Calculated properties

Compound & Symmetry & Method & Mean In–neighbor distance (6 nearest neighbors) [Å] \\
\hline
triclinic Ag$_2$AlInCl$_8$ & P$\bar{1}$ & PBE+D3(BJ) & 2.559 \\